Calculations on substitutional La on the W site in amorphous W2C (mean value over the sites sampled) with PBEsol on r²SCAN geometries (remark: not checked against measurements; a learned potential made the glass; some hops end in hardly any well; some hops differ from the host atom's; only 1 site gave a value; sites were chosen for an easy hop of the host's atom) yield a ΔEa vs W self-diffusion, vacancy hop (barrier difference − binding) of -1.97 eV.

With r²SCAN, we obtain for substitutional Bi on the W site in amorphous W50Si20N30 (mean value over the sites sampled) (remark: not checked against measurements; a learned potential made the glass; other atoms move most in some hops; some hops differ from the host atom's; only 1 site gave a value; sites were chosen for an easy hop of the host's atom) a ΔEa vs W self-diffusion, vacancy hop (barrier difference − binding) of -2.93 eV.